DFT results

[rVV10] InGaS2, free-standing 2D crystal, parallel-stacked bilayer with S in the hollow position (remark: doubtful): electron affinity = 5.05 eV
[r2SCAN] cubic V (space group #229): density of states within about 0.4 eV of the Fermi energy = 1.578 states/eV per atom
[optB88-vdW] rhombohedral La2CF (space group #166): density of states within about 0.4 eV of the Fermi energy = 0.338 states/eV per atom
[LDA] BaSrMg4Bi4 (space group P-3m1), 1 + 1 superlattice: electron band mass = 0.03 m0
[HSE06@PBE] A-type Y2O3: computed band-gap energy = 5.96 eV [lab value: Y2O3 (cubic, Ia-3): band gap = 5.6 eV]
[PBE] trigonal In2Al2PNSb2 (space group #156), superlattice period 2 + 2: cell volume per atom = 25.4 Å³/atom
[r2SCAN+D3(BJ)] tetragonal NaAgCl2 (space group #123), superlattice period 1 + 1: directionally averaged hole effective mass (harmonic mean) = 0.692 m0
[MACE-MPA-0 (machine-learned potential)] In3GaAl2Sb3As3 (space group Pm), 2 + 2 superlattice: cell volume per atom = 29.5 Å³/atom